## Si2GeN4 [P1, no. 1], neutral vacant silicon site (site 8 of 8), 28-atom cell, from the pure elements
WC results
remark: doubtful: it includes the strain energy of another functional's geometry
formation energy E_f: 11.5 eV

## NaNCO [R3m, no. 160], neutral vacant nitrogen site, 32-atom cell, from the pure elements
SevenNet-l3i5 (machine-learned potential) results
formation energy E_f: 2.3 eV

## Zn5MgS3Te3 [Pm, no. 6], neutral vacant tellurium site (site 2 of 3), 24-atom cell, from the pure elements
DFT (r2SCAN) results
formation energy E_f: 3.1 eV

## Ga2NP [P3m1, no. 156], neutral vacant nitrogen site (site 1 of 2), 32-atom cell, from the pure elements
DFT (LDA) results
remark: doubtful: it includes the strain energy of another functional's geometry
formation energy E_f: 2.7 eV

## ordered GaSe0.625S0.375 [Cm, no. 8], neutral native sulfur interstitial, 32-atom cell, from the pure elements
PBE+D3(BJ) results
formation energy E_f: 0.3 eV

## NbSe2 (niobium diselenide), neutral vacant niobium site in a sheet, 36-atom cell, Se-rich
PET-OMAD-S (machine-learned potential) results
formation energy E_f: 2.4 eV

## ordered Si0.5Ge0.5 [I-4m2, no. 119], neutral vacant silicon site (next to 2 Ge and 2 Si), 30-atom cell, Si-rich
SCAN results
remark: doubtful: it includes the strain energy of another functional's geometry
formation energy E_f: 3.6 eV

## GeSb2Te4 (GST124), neutral vacant antimony site (site 2 of 2) in a sheet, 28-atom cell, from the pure elements
DFT (PBE) results
formation energy E_f: 1.5 eV

## Ta2ZrSi6 [C222, no. 21], neutral vacant tantalum site, 36-atom cell, from the pure elements
PET-OMat-S (machine-learned potential) results
formation energy E_f: 4.0 eV

## ordered LiBr0.5I0.5 [P3m1, no. 156], neutral vacant lithium site (next to 3 Br and 1 I), 36-atom cell, from the pure elements
PET-OMat-S+D3(BJ) (machine-learned potential) results
formation energy E_f: 3.0 eV

## VWS4 [Amm2, no. 38], neutral vanadium-on-tungsten antisite defect, under -3% of biaxial strain in the (10-10) plane, 24-atom cell, from the pure elements
DFT (LDA) results
remark: doubtful: it includes the strain energy of another functional's geometry
formation energy E_f: -0.2 eV

## TiZrHf2O8 [P-42m, no. 111], neutral vacant hafnium site, 24-atom cell, from the pure elements
PET-OMat-S (machine-learned potential) results
formation energy E_f: 16.2 eV

## ordered Ga0.625Al0.375Se [P3m1, no. 156], neutral vacant selenium site (site 6 of 8), 48-atom cell, from the pure elements
PBE+D3(BJ) results
formation energy E_f: 2.8 eV

## AlIn5PAs5 [P1, no. 1], neutral phosphorus-on-indium antisite defect (site 3 of 5), 24-atom cell, from the pure elements
DFT (PBEsol) results
remark: doubtful
formation energy E_f: 1.9 eV

## ordered Sc0.5In0.5N [R-3m, no. 166], neutral indium-on-scandium antisite defect, under +1.6% of biaxial strain in the (0001) plane ({111} on the underlying cubic axes), 28-atom cell, from the pure elements
DFT (r2SCAN) results
remark: doubtful: it includes the strain energy of another functional's geometry
formation energy E_f: 4.6 eV

## CsCl-type ZnAu, neutral vacant gold site, 32-atom cell, Au-rich
DFT (r2SCAN) results
remark: doubtful: it includes the strain energy of another functional's geometry
formation energy E_f: 0.6 eV